r²SCAN gives substitutional Mn on the Y site in BiY2O2 [I4/mmm] (substitution level 1/10) (remark: doubtful: differences from other cells or methods may come from unequal k-meshes, smearings or other settings) a largest spin moment on one atom of 3.291 μB.